Relaxed structures from a DFT study of interstitial C near the interface of nitrided SiO2 on the polar faces of 4H-SiC

They can include metastable forms and reference structures, such as a clean host or a free molecule. Learned potentials proposed many of the starting structures, and made any amorphous part.

A periodic cell (C84H3N13O62Si122, charge -1, net moment 1 μB), relaxed in r2SCAN:
284
Lattice="11.0972 0 0 -0.4268 11.089 0 -0.4669 -0.38 26.8402" pbc="T T T"
C 7.972 0.701 0.533
C 2.017 2.054 0.696
C 6.322 6.511 0.735
C 3.271 7.285 0.686
C 0.194 7.947 0.669
C 10.117 2.936 0.776
C 1.202 5.055 0.843
N 4.988 1.372 0.909
N 7.071 3.602 0.942
N 8.359 8.786 0.862
N 5.39 9.564 0.853
N 2.434 10.245 0.93
N 10.532 10.974 0.871
N 4.174 4.281 0.959
N 9.234 5.822 0.978
Si 7.089 10.006 1.243
Si 9.718 1.133 1.296
Si 6.662 1.899 1.339
Si 5.011 7.85 1.27
Si 1.978 8.547 1.325
Si 10.032 9.293 1.272
Si 1.563 0.322 1.351
Si 3.743 2.584 1.355
Si 0.755 3.326 1.402
Si 8.754 4.131 1.402
Si 5.823 4.772 1.422
Si 2.928 5.512 1.419
Si -0.174 6.247 1.446
Si 8.028 7.073 1.376
Si 4.123 10.754 1.355
C 1.565 0.374 3.239
C 9.673 1.13 3.197
C 6.691 1.851 3.226
C 3.699 2.587 3.249
C 7.949 7.053 3.24
C 4.974 7.77 3.18
C 1.975 8.493 3.219
C 10.113 9.246 3.174
C 7.116 10.028 3.169
C 4.127 10.729 3.239
C 0.741 3.322 3.259
C 8.802 4.077 3.258
C 5.838 4.823 3.285
C 2.866 5.561 3.284
C -0.141 6.281 3.293
Si 9.653 7.552 3.85
Si 6.678 8.298 3.842
Si 8.826 10.484 3.837
Si 6.262 0.135 3.869
Si 3.274 0.866 3.889
Si 0.289 1.602 3.878
Si 8.389 2.342 3.871
Si 5.412 3.086 3.893
Si 2.44 3.825 3.905
Si 10.523 4.53 3.865
Si 7.541 5.325 3.901
Si 4.57 6.061 3.897
Si 1.575 6.782 3.901
Si 3.694 9.003 3.857
Si 0.706 9.735 3.865
C 10.514 4.513 5.71
C 9.631 7.564 5.703
C 6.666 8.289 5.744
C 8.832 10.476 5.747
C 6.264 0.13 5.768
C 3.281 0.871 5.783
C 0.295 1.609 5.772
C 8.391 2.329 5.757
C 5.421 3.089 5.781
C 2.439 3.833 5.787
C 7.545 5.32 5.781
C 4.57 6.065 5.78
C 1.558 6.783 5.802
C 3.693 9.002 5.759
C 0.714 9.736 5.762
Si -0.217 6.273 6.236
Si 1.572 0.37 6.401
Si 9.684 1.107 6.389
Si 6.693 1.847 6.411
Si 3.718 2.599 6.415
Si 0.724 3.348 6.401
Si 8.81 4.055 6.379
Si 5.844 4.822 6.419
Si 2.869 5.559 6.416
Si 7.943 7.06 6.391
Si 4.974 7.788 6.414
Si 1.991 8.518 6.423
Si 10.112 9.241 6.403
Si 7.123 9.995 6.4
Si 4.133 10.726 6.41
C 10.465 6.177 7.946
C 8.752 3.995 8.246
C 1.587 0.376 8.283
C 9.697 1.112 8.271
C 6.689 1.835 8.3
C 3.736 2.602 8.295
C 0.745 3.377 8.288
C 5.866 4.811 8.307
C 2.98 5.556 8.281
C 7.856 7.079 8.279
C 4.962 7.796 8.308
C 2.068 8.589 8.304
C 10.137 9.24 8.306
C 7.139 9.994 8.297
C 4.16 10.743 8.306
Si -0.118 -0.1 8.943
Si 7.992 0.628 8.936
Si 5 1.362 8.946
Si 2.033 2.088 8.899
Si 10.098 2.857 8.876
Si 7.106 3.545 8.937
Si 9.005 5.734 8.856
Si 6.213 6.562 8.948
Si 8.418 8.758 8.947
Si 4.193 4.318 8.958
Si 1.38 5.041 9.01
C 0.264 6.429 9.028
Si 3.281 7.296 8.97
Si 5.429 9.501 8.95
Si 2.47 10.276 8.963
Si 0.431 8.202 9.075
C 10.11 2.851 10.726
C 8.003 0.636 10.836
C 5.01 1.367 10.842
C 2.064 2.055 10.762
C 7.152 3.586 10.832
C 9.201 5.787 10.752
C 6.27 6.552 10.847
C 8.434 8.782 10.845
C -0.103 -0.075 10.854
C 4.188 4.324 10.873
C 1.305 5 10.852
Si -0.082 6.302 10.943
C 3.279 7.271 10.89
C 5.429 9.488 10.854
C 2.457 10.243 10.883
C 0.329 8.165 10.953
Si 0.761 3.303 11.219
Si 8.88 4.077 11.441
Si 8.001 7.047 11.443
Si 1.606 0.392 11.523
Si 9.722 1.161 11.455
Si 6.714 1.873 11.454
Si 3.723 2.601 11.478
Si 5.892 4.82 11.492
Si 4.991 7.755 11.511
Si 10.126 9.316 11.539
Si 7.137 10 11.466
Si 4.162 10.734 11.482
Si 2.896 5.527 11.567
Si 2.018 8.521 11.559
C 0.742 3.302 12.934
C 6.701 1.886 13.324
C 8.023 7.059 13.309
C 9.735 1.172 13.359
C 3.705 2.608 13.389
C 8.919 4.057 13.356
C 5.927 4.835 13.412
C 4.99 7.728 13.438
C 2.001 8.49 13.432
C 10.12 9.321 13.436
C 7.127 10.012 13.358
C 4.156 10.714 13.375
C 1.605 0.413 13.517
C 2.859 5.501 13.493
C -0.116 6.244 13.547
Si 8.426 2.373 13.935
Si 2.223 3.729 13.937
Si -0.351 4.426 13.907
Si 7.691 5.336 13.936
Si 6.273 0.164 13.961
Si 3.346 0.888 14.023
Si 0.367 1.835 13.96
Si 5.439 3.131 14
Si 9.727 7.55 13.971
Si 6.728 8.261 13.981
Si 3.71 8.986 13.974
Si 8.817 10.556 13.976
Si 4.579 5.97 14.087
Si 1.559 6.722 14.117
Si 0.735 9.744 14.103
C 0.754 3.286 15.249
H 6.739 8.257 15.463
O 8.392 2.215 15.581
O 7.977 5.456 15.557
O 3.528 8.96 15.604
O 8.558 10.758 15.612
N 6.312 0.419 15.71
O 3.646 0.97 15.654
O 4.613 5.708 15.734
N 9.509 7.794 15.698
N 5.386 3.108 15.768
N 1.681 6.807 15.919
N 0.757 9.437 15.857
Si 7.93 0.779 16.207
Si 5.065 1.47 16.306
H 0.754 3.265 16.34
Si 2.163 8.45 16.325
Si 9.012 6.33 16.446
Si 5.037 4.5 16.748
Si -0.609 8.778 16.719
O 10.376 5.459 16.76
Si 0.634 6.275 17.203
O 7.921 0.897 17.791
O 3.925 3.943 17.841
O 6.147 5.146 17.754
O 8.238 6.769 17.774
O 0.047 7.702 17.765
O 9.76 9.698 17.845
O 4.912 1.523 17.928
O 2.609 8.471 17.862
Si 6.891 6.345 18.534
O 1.186 5.673 18.635
O 5.961 7.669 18.697
O 0.31 0.652 18.831
Si 4.009 2.605 18.761
O 2.528 2.009 19.005
Si 10.022 10.483 19.221
Si 7.633 0.4 19.287
O 6.054 10.338 19.338
Si 2.487 8.873 19.399
O 2.107 10.445 19.452
Si 1.735 0.757 19.599
Si 5.555 8.834 19.747
O 9.025 -0.202 19.808
O 7.441 5.822 19.958
Si 0.695 6.394 20.035
O 3.97 8.782 20.031
O 10.152 6.233 20.137
O 1.45 7.851 20.133
O 7.407 1.743 20.159
O 4.65 2.833 20.222
O -0.375 9.813 20.564
Si 8.815 5.533 20.761
O 8.933 3.902 20.882
O 6.256 8.436 21.145
O 1.39 0.888 21.195
Si 7.926 2.716 21.356
O 1.197 5.647 21.392
Si 5.135 2.622 21.742
Si 0.204 10.674 21.832
O 6.556 3.382 21.935
O 5.431 1.073 22.143
O 8.578 6.149 22.229
O 7.59 10.432 22.161
O 8.669 1.837 22.504
Si 6.608 9.205 22.503
O 3.978 3.118 22.744
O 10.523 0.021 22.793
O 1.267 9.9 22.784
Si 8.97 0.325 23.006
Si 1.284 5.779 22.991
O 5.301 9.805 23.235
O 2.334 6.922 23.438
Si 5.274 0.235 23.519
O 1.819 4.37 23.549
Si 7.722 6.616 23.492
O 7.336 8.172 23.467
O 6.384 5.715 23.645
O -0.111 6.125 23.72
O 3.714 0.224 23.859
Si 3.175 3.657 24.027
Si 2.033 10.355 24.145
O 8.613 0.005 24.571
O 4.578 7.319 24.677
O 6.132 0.865 24.762
O 4.189 4.68 24.764
Si 5.284 5.863 24.809
O 8.621 6.524 24.813
Si 2.981 7.523 24.782
O 2.567 9.059 24.924
O 1.496 0.126 25.106
O 2.642 2.525 25.053
Si 10.116 6.044 25.083
O -0.062 2.151 25.187
O 8.258 2.364 25.328
O 9.975 4.459 25.436
Si 7.589 0.863 25.506
Si 1.415 1.646 25.665
Si 9.725 2.902 25.801
O 2.517 6.697 26.107
O -0.292 7.142 26.098
O 6.115 5.859 26.185
H 0.789 4.685 26.594

A periodic cell (C84H3N13O62Si122, charge -1, net moment 1 μB), relaxed in r2SCAN:
284
Lattice="11.0972 0 0 -0.4268 11.089 0 -0.4669 -0.38 26.8402" pbc="T T T"
C 7.982 0.702 0.536
C 0.201 7.949 0.648
C 2.026 2.069 0.686
C 6.34 6.506 0.719
C 3.283 7.283 0.654
C 10.127 2.939 0.784
C 1.212 5.057 0.836
N 8.356 8.781 0.845
N 5.402 9.566 0.827
N 5.008 1.39 0.886
N 4.196 4.281 0.943
N 2.446 10.255 0.895
N 10.536 10.974 0.862
N 7.096 3.606 0.956
N 9.241 5.82 0.975
Si 5.033 7.843 1.23
Si 7.095 10.003 1.239
Si 1.575 0.335 1.321
Si 9.727 1.134 1.301
Si 6.678 1.905 1.344
Si 3.759 2.59 1.346
Si 1.99 8.552 1.285
Si 10.027 9.287 1.252
Si 4.139 10.77 1.318
Si 0.762 3.334 1.415
Si 8.774 4.135 1.423
Si 5.841 4.773 1.421
Si 2.946 5.509 1.395
Si -0.169 6.248 1.433
Si 8.041 7.073 1.383
C 5.01 7.754 3.129
C 10.098 9.233 3.146
C 1.577 0.399 3.192
C 9.682 1.131 3.202
C 6.708 1.856 3.232
C 3.712 2.588 3.244
C 1.99 8.498 3.172
C 7.122 10.025 3.168
C 4.146 10.751 3.189
C 0.744 3.336 3.28
C 8.83 4.086 3.288
C 5.855 4.823 3.287
C 2.888 5.552 3.254
C -0.133 6.282 3.276
C 7.978 7.052 3.259
Si 1.583 6.759 3.839
Si 6.696 8.292 3.845
Si 3.753 9.013 3.755
Si 0.684 9.767 3.768
Si 8.831 10.482 3.835
Si 6.27 0.138 3.87
Si 3.283 0.861 3.874
Si 0.3 1.605 3.88
Si 8.405 2.35 3.886
Si 5.423 3.086 3.895
Si 2.454 3.825 3.906
Si 10.545 4.562 3.916
Si 7.554 5.325 3.915
Si 4.581 6.062 3.882
Si 9.688 7.538 3.882
C 3.783 9.008 5.601
C 0.664 9.777 5.607
C 1.579 6.757 5.711
C 8.832 10.471 5.749
C 6.266 0.134 5.774
C 3.285 0.857 5.778
C 0.304 1.605 5.773
C 8.412 2.347 5.779
C 5.428 3.088 5.785
C 2.449 3.833 5.793
C 10.548 4.574 5.796
C 7.554 5.321 5.797
C 4.577 6.06 5.775
C 9.687 7.535 5.774
C 6.689 8.273 5.762
Si 2.014 8.542 6.021
Si 1.582 0.337 6.405
Si 9.694 1.103 6.394
Si 6.703 1.852 6.415
Si 3.722 2.586 6.414
Si 0.735 3.335 6.411
Si 8.834 4.081 6.405
Si 5.846 4.821 6.419
Si 2.874 5.574 6.409
Si -0.122 6.318 6.404
Si 7.977 7.049 6.414
Si 4.97 7.786 6.398
Si 10.136 9.251 6.394
Si 7.121 9.994 6.403
Si 4.12 10.697 6.417
C 2.135 9.016 7.643
C 1.558 0.401 8.304
C 9.687 1.098 8.279
C 6.71 1.869 8.308
C 3.732 2.592 8.297
C 0.732 3.353 8.296
C 8.825 4.084 8.281
C 5.845 4.823 8.313
C 2.879 5.55 8.299
C -0.144 6.307 8.291
C 7.978 7.046 8.313
C 4.959 7.78 8.318
C 10.15 9.248 8.315
C 7.128 9.987 8.304
C 4.178 10.742 8.336
Si 7.984 0.626 8.936
Si 2.02 2.09 8.904
Si 10.095 2.834 8.873
Si 7.131 3.594 8.938
Si 1.161 5.107 8.908
Si 9.262 5.797 8.934
Si 6.263 6.556 8.946
C 1.976 8.387 8.915
Si 8.422 8.778 8.941
Si -0.107 -0.106 8.956
Si 5.009 1.363 8.953
Si 4.14 4.312 8.95
Si 5.41 9.496 8.968
Si 2.435 10.253 8.957
Si 3.315 7.204 9.103
Si 0.234 7.972 9.095
C 10.088 2.837 10.729
C 7.987 0.635 10.842
C 2.041 2.088 10.771
C 7.138 3.599 10.84
C 1.165 5.12 10.783
C 9.269 5.796 10.848
C 8.409 8.785 10.848
C -0.107 -0.099 10.871
C 5 1.376 10.854
C 4.147 4.323 10.871
C 6.28 6.548 10.854
C 5.406 9.483 10.879
C 2.435 10.298 10.939
C 3.32 7.227 10.991
C 0.222 8.001 10.987
Si 0.732 3.345 11.179
Si 8.863 4.063 11.448
Si 7.993 7.051 11.45
Si 1.596 0.413 11.54
Si 9.71 1.143 11.452
Si 6.701 1.876 11.455
Si 3.705 2.599 11.479
Si 5.864 4.824 11.488
Si -0.135 6.266 11.548
Si 1.989 8.52 11.48
Si 10.101 9.289 11.532
Si 7.113 10.002 11.472
Si 4.136 10.743 11.501
Si 2.851 5.522 11.55
Si 5.004 7.749 11.553
C 0.73 3.332 12.909
C 6.685 1.888 13.331
C 8.003 7.063 13.323
C 9.721 1.177 13.358
C 3.686 2.609 13.398
C 8.899 4.054 13.375
C 5.903 4.835 13.412
C 1.97 8.493 13.405
C 10.104 9.325 13.44
C 7.115 10.016 13.37
C 4.147 10.718 13.399
C 1.582 0.427 13.543
C 2.824 5.489 13.485
C -0.132 6.241 13.498
C 4.986 7.73 13.474
Si 0.352 1.839 13.934
Si 8.404 2.366 13.943
Si 2.208 3.729 13.931
Si -0.378 4.379 13.94
Si 7.663 5.335 13.941
Si 6.259 0.164 13.974
Si 3.332 0.888 14.037
Si 5.421 3.13 14.004
Si 9.679 7.587 13.986
Si 6.712 8.273 14.011
Si 3.686 8.99 13.964
Si 8.804 10.565 13.979
Si 4.557 5.969 14.086
Si 1.57 6.739 14.108
Si 0.72 9.751 14.102
C 0.721 3.292 15.234
H 6.756 8.272 15.492
O 8.388 2.21 15.59
O 7.951 5.454 15.562
O 3.493 8.953 15.595
O 8.556 10.756 15.618
N 6.308 0.419 15.723
O 3.637 0.977 15.669
O 4.568 5.694 15.733
N 9.508 7.775 15.703
N 5.378 3.108 15.773
N 1.636 6.805 15.895
N 0.736 9.436 15.861
Si 7.926 0.774 16.218
Si 5.06 1.47 16.315
H 0.703 3.263 16.323
Si 2.136 8.447 16.32
Si 8.988 6.319 16.453
Si 5.015 4.496 16.75
O 10.358 5.445 16.737
Si -0.621 8.775 16.727
Si 0.613 6.262 17.196
O 6.127 5.156 17.746
O 7.926 0.89 17.801
O 3.91 3.937 17.847
O 8.226 6.767 17.779
O 0.028 7.685 17.762
O 4.914 1.523 17.936
O 2.591 8.433 17.854
O 9.742 9.683 17.854
Si 6.875 6.342 18.539
O 1.172 5.657 18.619
O 5.955 7.67 18.703
O 0.297 0.641 18.828
Si 4.001 2.598 18.767
O 2.522 1.995 19
Si 10.011 10.473 19.229
Si 7.628 0.394 19.296
O 6.044 10.338 19.342
Si 2.476 8.857 19.388
O 2.091 10.428 19.423
Si 1.726 0.743 19.59
O 9.016 -0.215 19.818
Si 5.545 8.834 19.753
O 7.432 5.805 19.953
Si 0.687 6.377 20.027
O 3.957 8.777 20.021
O 10.145 6.218 20.119
O 1.44 7.836 20.122
O 7.405 1.74 20.162
O 4.644 2.828 20.224
O -0.378 9.802 20.565
Si 8.809 5.525 20.756
O 8.931 3.897 20.884
O 1.392 0.873 21.186
O 6.242 8.437 21.151
Si 7.925 2.711 21.361
O 1.194 5.631 21.379
Si 5.135 2.616 21.743
Si 0.203 10.665 21.834
O 6.555 3.38 21.934
O 5.434 1.068 22.144
O 8.58 6.16 22.214
O 7.582 10.432 22.164
O 8.669 1.833 22.506
Si 6.603 9.205 22.509
O 3.977 3.114 22.739
O 10.519 0.015 22.788
O 1.268 9.897 22.785
Si 8.968 0.321 23.011
Si 1.291 5.777 22.98
O 5.298 9.803 23.243
O 2.347 6.922 23.41
Si 5.276 0.235 23.525
O 1.828 4.373 23.543
Si 7.726 6.615 23.485
O 7.339 8.171 23.465
O 6.39 5.711 23.63
O -0.105 6.123 23.704
O 3.715 0.226 23.858
Si 3.181 3.658 24.024
Si 2.035 10.354 24.146
O 8.615 0.001 24.574
O 4.59 7.311 24.673
O 6.138 0.865 24.762
O 4.202 4.674 24.757
Si 5.299 5.855 24.805
O 8.628 6.518 24.799
Si 2.991 7.516 24.761
O 2.577 9.052 24.909
O 2.644 2.525 25.042
O 1.5 0.129 25.103
Si 10.123 6.039 25.07
O -0.063 2.149 25.183
O 8.264 2.362 25.332
O 9.983 4.457 25.428
Si 7.594 0.862 25.514
Si 1.417 1.653 25.661
Si 9.73 2.903 25.808
O 2.519 6.683 26.076
O -0.288 7.141 26.078
O 6.144 5.841 26.173
H 0.789 4.672 26.586

A periodic cell (C84H3N13O62Si122, charge -1, net moment 1 μB), relaxed in r2SCAN:
284
Lattice="11.0972 0 0 -0.4268 11.089 0 -0.4669 -0.38 26.8402" pbc="T T T"
C 8.006 0.712 0.541
C 2.051 2.073 0.7
C 3.316 7.295 0.687
C 0.236 7.958 0.675
C 10.153 2.954 0.786
C 1.244 5.066 0.848
C 6.364 6.525 0.757
N 5.03 1.387 0.918
N 8.398 8.794 0.877
N 5.429 9.572 0.859
N 2.476 10.26 0.925
N 10.567 10.983 0.878
N 7.119 3.617 0.969
N 4.221 4.295 0.965
N 9.275 5.834 0.995
Si 1.601 0.337 1.347
Si 9.755 1.149 1.299
Si 5.054 7.861 1.29
Si 2.025 8.557 1.32
Si 10.071 9.299 1.29
Si 7.126 10.012 1.258
Si 6.704 1.912 1.357
Si 3.783 2.599 1.36
Si 0.788 3.344 1.421
Si 8.801 4.148 1.434
Si 5.868 4.786 1.441
Si 2.97 5.524 1.425
Si 8.074 7.086 1.405
Si 4.164 10.765 1.361
Si -0.129 6.257 1.455
C 1.606 0.399 3.22
C 9.709 1.153 3.188
C 6.734 1.864 3.243
C 5.026 7.78 3.203
C 2.03 8.498 3.203
C 10.158 9.249 3.192
C 7.153 10.037 3.178
C 4.168 10.741 3.244
C 3.738 2.602 3.252
C 0.77 3.345 3.285
C 8.855 4.099 3.297
C 5.881 4.836 3.304
C 2.909 5.571 3.291
C -0.086 6.29 3.296
C 8.007 7.065 3.274
Si 0.768 9.753 3.842
Si 8.865 10.509 3.829
Si 6.303 0.145 3.887
Si 3.311 0.878 3.883
Si 0.323 1.612 3.875
Si 8.433 2.362 3.89
Si 5.45 3.096 3.901
Si 2.476 3.837 3.912
Si 10.572 4.572 3.923
Si 7.582 5.34 3.933
Si 4.609 6.071 3.91
Si 1.616 6.797 3.902
Si 9.725 7.54 3.894
Si 6.734 8.307 3.874
Si 3.739 9.013 3.863
C 0.782 9.754 5.693
C 8.857 10.519 5.704
C 6.301 0.136 5.785
C 3.315 0.886 5.772
C 0.321 1.615 5.768
C 8.432 2.361 5.785
C 5.451 3.096 5.787
C 2.465 3.841 5.796
C 10.569 4.576 5.803
C 7.575 5.337 5.811
C 4.599 6.067 5.798
C 1.61 6.799 5.794
C 9.727 7.518 5.756
C 6.726 8.287 5.785
C 3.743 9.007 5.768
Si 1.604 0.369 6.378
Si 9.71 1.105 6.383
Si 6.726 1.856 6.416
Si 3.745 2.605 6.407
Si 0.749 3.338 6.405
Si 8.847 4.094 6.409
Si 5.868 4.824 6.423
Si 2.89 5.571 6.416
Si -0.111 6.321 6.405
Si 5.021 7.788 6.426
Si 2.027 8.533 6.407
Si 10.128 9.265 6.387
Si 7.174 9.992 6.439
Si 4.158 10.736 6.406
Si 8.016 7.075 6.452
C 9.277 9.064 8.001
C -0.454 9.4 8.21
C 1.651 0.442 8.268
C 9.694 1.073 8.276
C 6.713 1.857 8.313
C 3.745 2.615 8.29
C 0.733 3.343 8.292
C 8.83 4.085 8.287
C 5.812 4.778 8.315
C 2.87 5.556 8.301
C -0.141 6.335 8.294
C 4.995 7.756 8.325
C 2.108 8.503 8.319
C 6.945 10.021 8.339
C 4.093 10.749 8.307
C 7.866 6.924 8.351
Si -0.011 -0.039 8.93
Si 7.972 0.598 8.947
Si 4.994 1.368 8.937
Si 2.061 2.112 8.885
Si 10.085 2.823 8.864
Si 7.125 3.583 8.936
Si 4.128 4.313 8.949
Si 1.146 5.102 8.89
Si 9.25 5.813 8.949
Si 2.419 10.253 8.946
Si 6.21 6.473 8.96
Si 3.315 7.266 8.957
Si 0.422 8.02 8.954
Si 5.313 9.507 8.959
Si 8.022 8.66 9.054
C 10.07 2.83 10.722
C -0.125 -0.09 10.842
C 4.977 1.361 10.843
C 2.033 2.071 10.756
C 7.123 3.59 10.842
C 1.148 5.101 10.759
C 7.971 0.62 10.853
C 4.127 4.319 10.868
C 9.253 5.799 10.858
C 6.239 6.524 10.866
C 3.261 7.261 10.876
C 0.27 8.005 10.866
C 8.34 8.756 10.894
C 5.368 9.477 10.871
C 2.4 10.229 10.872
Si 0.716 3.33 11.158
Si 9.692 1.138 11.442
Si 8.85 4.058 11.445
Si 10.088 9.272 11.438
Si 1.57 0.394 11.506
Si 6.684 1.865 11.45
Si 3.688 2.594 11.472
Si 5.842 4.806 11.496
Si 2.826 5.534 11.496
Si -0.135 6.273 11.496
Si 7.953 7.022 11.477
Si 4.958 7.741 11.513
Si 1.967 8.493 11.495
Si 7.072 9.996 11.491
Si 4.109 10.726 11.477
C 0.714 3.323 12.887
C 9.705 1.165 13.348
C 6.663 1.877 13.327
C 7.97 7.04 13.34
C 3.669 2.605 13.39
C 8.882 4.042 13.373
C 5.883 4.821 13.417
C 2.805 5.497 13.444
C 4.945 7.717 13.441
C 1.949 8.483 13.387
C 10.086 9.303 13.378
C 7.077 10.004 13.377
C 4.111 10.713 13.373
C 1.57 0.413 13.508
C -0.146 6.247 13.46
Si 0.336 1.833 13.91
Si 8.388 2.351 13.938
Si 2.192 3.73 13.903
Si -0.393 4.377 13.912
Si 3.663 8.983 13.945
Si 6.229 0.157 13.968
Si 3.309 0.884 14.027
Si 5.402 3.119 14.005
Si 7.642 5.315 13.951
Si 9.656 7.577 13.963
Si 6.673 8.255 14.001
Si 8.783 10.546 13.952
Si 4.531 5.957 14.071
Si 1.549 6.73 14.091
Si 0.69 9.74 14.07
C 0.715 3.294 15.21
H 6.684 8.247 15.483
O 8.37 2.185 15.582
O 7.94 5.431 15.571
O 3.469 8.952 15.572
O 8.54 10.73 15.596
N 6.281 0.405 15.716
O 3.617 0.969 15.657
O 4.536 5.681 15.719
N 9.49 7.771 15.682
N 5.359 3.1 15.773
N 0.711 9.431 15.828
N 1.62 6.802 15.877
Si 7.908 0.747 16.204
Si 5.039 1.462 16.312
H 0.699 3.269 16.299
Si 2.112 8.447 16.301
Si 8.977 6.314 16.445
Si 5 4.495 16.746
O 10.349 5.444 16.726
Si 10.456 8.775 16.708
Si 0.602 6.262 17.188
O 6.112 5.168 17.734
O 0.016 7.688 17.74
O 7.913 0.861 17.786
O 8.219 6.77 17.771
O 2.57 8.443 17.833
O 9.74 9.687 17.843
O 4.891 1.514 17.932
O 3.904 3.936 17.851
Si 6.87 6.344 18.537
O 1.163 5.664 18.613
O 5.953 7.673 18.706
O 0.283 0.645 18.826
Si 3.989 2.595 18.768
O 2.505 2.003 18.992
Si 10.006 10.47 19.225
Si 7.62 0.386 19.29
O 6.03 10.338 19.344
Si 2.462 8.863 19.371
O 2.081 10.435 19.405
Si 1.715 0.748 19.584
O 9.006 -0.23 19.809
Si 5.533 8.834 19.755
O 7.432 5.807 19.948
Si 0.684 6.381 20.028
O 3.943 8.775 20.002
O 7.408 1.74 20.143
O 10.142 6.218 20.119
O 1.427 7.844 20.105
O 4.632 2.814 20.226
O -0.379 9.807 20.563
Si 8.807 5.522 20.757
O 8.933 3.893 20.869
O 1.392 0.876 21.181
O 6.218 8.441 21.158
Si 7.924 2.71 21.346
O 1.199 5.651 21.386
Si 5.137 2.619 21.745
Si 0.204 10.67 21.835
O 6.556 3.389 21.911
O 5.449 1.076 22.153
O 8.583 6.145 22.221
O 7.589 10.424 22.158
O 8.661 1.83 22.493
Si 6.603 9.204 22.515
O 3.99 3.124 22.746
O 10.519 0.023 22.784
O 1.272 9.909 22.788
Si 8.966 0.321 23.006
Si 1.302 5.789 22.991
O 5.312 9.815 23.262
O 2.355 6.931 23.429
Si 5.288 0.248 23.538
O 1.843 4.382 23.544
Si 7.743 6.612 23.499
O 7.343 8.164 23.458
O 6.417 5.698 23.665
O -0.092 6.136 23.717
O 3.724 0.236 23.855
Si 3.195 3.669 24.035
Si 2.045 10.364 24.15
O 8.613 0.005 24.568
O 4.609 7.322 24.647
O 6.147 0.884 24.774
O 4.215 4.685 24.768
Si 5.311 5.868 24.823
O 8.654 6.544 24.809
Si 3.013 7.529 24.774
O 2.592 9.064 24.913
O 1.513 0.138 25.111
O 2.662 2.535 25.053
Si 10.145 6.057 25.09
O -0.039 2.164 25.192
O 8.289 2.368 25.334
O 9.999 4.472 25.437
Si 7.609 0.873 25.52
Si 1.437 1.66 25.675
Si 9.752 2.917 25.814
O 2.572 6.702 26.103
O -0.257 7.151 26.1
O 6.138 5.882 26.2
H 0.831 4.688 26.599
